Simulation summary

Within DFT-r2SCAN, the Σ11 (554)/(-1-18)[1-10] asymmetric tilt grain boundary in bcc W is found to have a min. W-W interatomic distance, d_min of 2.44 Å.